1. Y$_{4}$C$_{2}$SbAs [P$\bar{6}$m2, no. 187]: r²SCAN DOS near E$_{F}$ (about ±0.2 eV) 0.275 states/eV per atom
2. Ta5NbC3 [P3m1]: PBEsol c$_{33}$ 509.1 GPa, c$_{44}$ 129.1 GPa, polycrystalline Poisson's ratio ν (Hill average) 0.270, polycrystalline longitudinal sound velocity 5.724 km/s, shear sound speed (polycrystalline) 3.212 km/s, Debye characteristic temperature from elastic data 445.3 K
3. Pt2Mo-type MoNi2 [Immm]: LDA DOS near E$_{F}$ (about ±0.2 eV) 0.716 states/eV per atom, average Fermi velocity 3.855 10⁵ m/s
4. Mg$_{2}$Cd$_{2}$Zn$_{2}$Se$_{5}$S [C2, no. 5]: r2SCAN-L electron effective mass m* 0.16 m₀
5. NbPd$_{2}$ [Immm, no. 71], at 4 GPa: PET-OMat-S (machine-learned potential) wavenumber of the lowest-lying optical phonon at the Brillouin zone centre (negative if imaginary) 132.1 1/cm
6. Pt$_{3}$S [Cmcm, no. 63]: PBEsol (remark: without LO-TO splitting) highest optical phonon frequency at Γ 384 1/cm
7. CsAuCdSe$_{2}$ [Cmme, no. 67], -1.5% biaxial strain in the (001) plane: HSE06 computed minimum direct band gap 3.007 eV
8. In$_{3}$Ga$_{2}$AlP$_{6}$ [C222, no. 21], on the lattice of In3Ga2AlAs6: r2SCANh computed band-gap energy 1.4 eV
9. HfZrCGe [P-6m2]: r²SCAN enthalpy of formation -0.9 eV atom⁻¹
10. zinc-blende CdS [F-43m], +6.75% shear strain between [001] and [110]: PBEsol (remark: doubtful) low-frequency dielectric constant 10 [observed: unstrained CdS (wurtzite, zincblende): static permittivity = 8.9 (300 K)]
11. Zn$_{3}$SiGe$_{2}$P$_{6}$ [C2, no. 5]: r²SCAN (remark: without LO-TO splitting) highest optical phonon frequency at Γ 472 1/cm
12. PtFe$_{3}$ [R$\bar{3}$m, no. 166]: SOGGA DOS near E$_{F}$ (about ±0.2 eV) 0.937 states/eV per atom, average Fermi velocity 2.964 10⁵ m/s, spin polarisation in the vicinity of the Fermi level -54.16 %, largest on-site spin moment 2.716 μ_B [observed: PtFe3 (ordered fcc, Pm-3m): ordered moment = 2.7 μB (for Fe)]
13. BeCdSeTe [Pmm2, no. 25], +0.5% biaxial strain in the (100) plane: r2SCAN+D3(BJ) mean atomic volume 25 Å³ per atom
14. ZrCuSn [P$\bar{6}$m2, no. 187]: r²SCAN DOS near E$_{F}$ (about ±0.2 eV) 0.408 states/eV per atom, orientationally averaged unscreened plasma frequency 1.729 eV, Drude ħω_p (ab-plane component) 1.620 eV, Drude plasma energy ħω_p along the c axis 1.929 eV, direction-averaged ρλ 41.30 10⁻¹⁶ Ω m², in-plane ρλ product 45.53 10⁻¹⁶ Ω m²
15. GaAlBP3 [Imm2]: LDA mean atomic volume 17 Å³ per atom
16. chalcopyrite ZnGeAs2 [I-42d]: mTASK computed band-gap energy 1.1 eV [observed: band gap = 1.16 eV (thermal gap, extrapolated to 0 K, conductivity)]